First-principles data

r²SCAN gives B3K8O8 (space group C2/m) a volume of 19 Å³ per atom.